Calculated properties

DFT (LDA) run on Cs8Mg4Sb3AsI4 (space group P1) finished: ΔE_mix vs. Ima2 Cs2MgAsI and Ima2 Cs2MgSbI = -0.265 meV atom⁻¹
DFT-PBEsol run on Zr2Si (dizirconium silicide) (space group I4/mcm, #140), Ge dopant on a Si site, 1/8 substitution finished: substitution energy = 0.13 eV
DFT-PBEsol run on BaTaO3 (space group R-3m) finished: average volume per atom = 13.6 Å³ per atom
DFT-PBEsol run on TiBaSO2 (space group P4/mmm, #123) (remark: doubtful: the cell and its end members may not have kept one structure) finished: ΔE_mix vs. Pm-3m BaTiO3 and Pm-3m BaTiS3 = 239.5 meV atom⁻¹
DFT-PBE run on ordered In0.5Ga0.5AlO3 (space group R3, #146) finished: incompressibility = 195 GPa
r²SCAN+rVV10 run on CSi4 (space group C2/m, #12), neutral C antisite on the Si site (site 2 of 4), simulation box of 30 atoms finished: density of states within about 0.4 eV of the Fermi energy = 0.069 states/eV per atom
DFT-PBE run on RuIrSi4 (space group R-3m) finished: calculated bandgap = 0.00 eV
DFT-PBEsol run on NiAl2O4 (space group Fd-3m), Fe substituting for Ni, 1 in 4 finished: total magnetic moment per cell = 10 μB, largest single-site spin moment (m_max) = 3.402 μB